DFT results

When Ti₂Rh in I4/mmm is calculated with r²SCAN, the avg. on-site spring constant k of Ti is 177 N/m and the avg. on-site spring constant k of Rh is 147 N/m.

We ran r²SCAN on BaAu2 in P6/mmm and found that its a-axis plasma energy is 4.6 eV and its Drude plasma energy ħω_p in the c direction is 3.2 eV.

We ran r²SCAN on Gd₂HfO₅ in Pnma and found that its mean vibrational wavenumber of the Gd sublattice is 134 1/cm, its mean vibrational wavenumber of the Hf sublattice is 182 1/cm and its mean vibrational wavenumber of the O sublattice is 415 1/cm.

When Fe 2p core-level photoemission in D03 triiron silicide (reference: LaFePO, in space group 129) is calculated with r²SCAN, the binding energy below the Fermi energy is 707.06 eV, the core-level shift is 0.26 eV, the initial-state shift is 0.12 eV and the final-state contribution to the core-level shift is 0.14 eV.